Computed values

| Crystal | Symmetry | System | Functional | Remark | Result |
|---|---|---|---|---|---|
| nickel disilicide (NiSi$_2$) | - | densely packed, square-faceted A step on the (111) facet, fluorite structure, unreconstructed, single-layer step | LDA on rescaled PBEsol geometries | the same calculation in r2SCAN+rVV10 missed its lab check | line energy of an isolated step (extrapolated from terraces 5.5 to 15.4 Å wide) 216.1 meV/Å |
| amorphous oxide with a metal composition of In:Ga:Zn = 10:1:1 | - | In atom (bonded to 6 O; to 5 O without the defect; 2.03 Å from the defect) at an O vacancy (charge +2; the missing O was bonded to 4 In; nearest metals In at 2.0 Å, In at 2.2 Å, In at 2.3 Å, In at 2.3 Å and Ga at 3.4 Å) | HSE06 on r2SCAN geometries | such values missed their lab check, which had only other elements; a learned potential made the glass | ¹¹⁵In NQCC (C_Q) -122 MHz |
| alpha-aluminum(III) oxide | R$\bar{3}$c | hafnium at the aluminum position complexed with hydrogen in an interstitial position, lowest-energy structure taken separately for each charge | DD-r2SCAN | the pair may not be bound; not checked against measurements | (2+/0) level relative to the valence band maximum 5.32 eV; pressure coefficient of ε(+2/0) − E$_V$ -11 meV/GPa; shift per unit pressure of the (+2/0) trap depth measured from the conduction band edge, E$_C$ − E$_T$ 61 meV/GPa |
| zinc-blende BP | F-43m | Zr on B's site | r2SCAN with HSE06 band edges | unreliable, as a larger cell changes the relaxation energy greatly; this method missed its lab check on levels | Franck-Condon shift d$_{FC}$ for capture of a hole by a center of charge 0 0.55 eV |
| Si$_3$Ge (space group P-4m2) in which As replaces 1.04% of the Si atoms (3.8×10²⁰ cm⁻³) | - | ordered alloy, charge-neutral dopants repeated periodically, Si_2Ge_2-coordinated site, cell at the pristine-host r2SCAN lattice, site symmetry mm2 (C2v), spin-orbit omitted | LAK on r2SCAN geometries | not checked against measurements; another form is close in energy, and other methods may prefer it | ratio of doped to pristine band group velocity at the Fermi level, with supercell folding corrected for 0.97; Fermi-surface spectral weight of the unfolded band 92 %; relative As weight in the band's Fermi-surface states 3.4 %; projection of the pristine host band onto the atom the dopant replaces, at the Fermi surface 0.7 % |
| beta-gallium sesquioxide | C2/m | sulfur at the oxygen position complexed with an oxygen monovacancy, ground-state configuration along the migration path | DFT-r2SCAN | a rival form or path lies close; not checked against measurements | lowest eigenvalue of the elastic dipole tensor in charge state 0 (positive for lattice expansion) 1.6 eV; median of the three elastic dipole tensor eigenvalues for the defect with charge 0 (positive when the crystal tends to expand) 7.6 eV; largest eigenvalue of the defect force-dipole tensor at charge 0 (positive when the defect expands the lattice) 14.7 eV |
| wurtzite GaN | P63mc | F on N's site next to F on N's site, charge +1, spin 1/2, about C1 symmetry, nucleus: Ga with 3 N at 1.97 to 1.99 Å and 1 Ga at 2.51 Å, 3.13 Å from the atom with the most spin | r2SCAN on HSE06 geometries | this charge is never the stable one | site spin magnetisation (Voronoi-cell integration) 0.042 electrons |
| Cl-terminated rutile TiO$_2$(110) with terminal and bridging chlorine coverages of 2.6 and 2.6 nm⁻², respectively | - | etch step *TiCl2 + *O + HF(g) + HF(g) → *TiCl2-F + *O-H + HF(g), where F is shared with Ti (HF splitting its H-F bond over TiCl2 and O, with a second HF as the proton's relay), reactant geometry around one Ti of the site: r(Ti-O) = 1.83, 1.84, 1.96, 2.01 Å, r(Ti-Cl) = 2.47, 2.50 Å, in-plane cell area 1.15 nm² | RPBE//r2SCAN+rVV10 | not checked against measurements; includes the strain of a crowded layer; other bonds change too; sensitive to the slab's thickness; the product isn't quite the equation's | energy change of reaction, separated reactants to products after desorption 0.23 eV; E(adsorbed products) − E(separated reactants) -0.09 eV; desorption energy (E$_{des}$) of the gas-phase product 0.33 eV |
| α-quartz germanium(IV) oxide | P3$_1$21 | aluminum at the germanium position complexed with silicon at the germanium position, charge -1, C1 symmetry, local vibrational mode: the 9th highest of 11, in a phonon gap | DFT-r2SCAN | its lab check passed, but had no case like this | Δω$_{harm}$ (²⁸Si→³⁰Si at defect Si) -1.5 cm^-1 |
| a-InGaO (In:Ga = 1:5) | - | In atom (bonded to 5 O at 2.08 to 2.26 Å), defect-free quenched configuration #3 | LAK on r2SCAN geometries | such values missed their lab check, which had only other elements; a learned potential made the glass | ¹¹⁵In NQCC (C_Q) -236 MHz |
| the reaction CHNH* → CNH* + H* on Al/Cu-terminated θ-CuAl2(101) | - | - | optB88-vdW//rev-vdW-DF2 | not checked against measurements | reaction energy E$_{rxn}$, non-interacting separate adsorbates 0.49 eV |
| the reaction Rh(cyclo[CCHCHCHCH])* → Rh* + cyclo[CCHCHCHCH]* on Rh(111) | - | - | harmonic transition-state theory on rev-vdW-DF2 | this method missed its lab check on barriers; an adsorbate's ring lies on the surface, and has nearly left its metal | 200 °C forward rate constant, log10(k/s⁻¹) 3.1; 300 °C forward rate constant, log10(k/s⁻¹) 4.8; 400 °C forward rate constant, log10(k/s⁻¹) 6.0 |
| bare Mo(110) slab | - | C atom (in CH3; bonded to 3 H, and to 3 Mo of the surface) of reacted ZnMe2 (split into CH3Zn (on Mo) and CH3 (on Mo)), adsorbed at a surface density of 0.89 × 10¹⁴ per cm² | RPBE ΔSCF on r2SCAN+rVV10 geometries | not checked against measurements; other products may be lower | ΔBE(C 1s) + Φ(adsorbate-free surface), relative to C coordinated to 3 H and one Zn in gaseous ZnMe2 -0.86 eV |
| ZrO$_2$(001) (monoclinic, clean surface) | - | ordered monolayer of C6H6O (R-OH → RO* + H*, R = phenyl, H* on a surface anion) | BEEF-vdW on rev-vdW-DF2 geometries | this kind of calculation missed its lab check | grafting density that minimizes the energy per molecule (candidates 2.48 and 3.73) 2.48 molecules/nm² |
| single rhenium adatom on a bare RuAl(110) surface | - | - | rev-vdW-DF2 | the same calculation in r2SCAN+rVV10 missed its lab check on metal adatoms | E$_b$ of the adatom relative to the free atom (negative = bound) -5.909 eV |
| bare ruthenium (0001) substrate | - | band of the symmetric Ru-C stretch of CH bonded to two C and Ru (2 modes per cell) at the reacting site after the step RuCp2 → Ru(C5H5)* + C5H5*, supercell cross-section 1.0 nm² | r2SCAN+rVV10 | such values missed their lab check in r2SCAN+rVV10; the product may have lower forms | intensity-weighted centroid of the harmonic frequencies 306 cm^-1; harmonic frequency with H replaced by D 301 cm^-1 |